Calculated properties

r2SCAN+rVV10 run on Y2Te2S (Cmcm) finished: calculated band gap E_g = 0.38 eV
r2SCAN run on Zn2AuInO4 (R-3m) finished: cell volume per atom = 13.2 Å^3/atom
r2SCAN run on Er3Ni4Ge4 (Immm), (011) surface, no spin finished: surface energy σ = 1.64 J/m2
r2SCAN+rVV10 run on Hg5GaP2O (Pca2_1) finished: calculated band gap E_g = 0.00 eV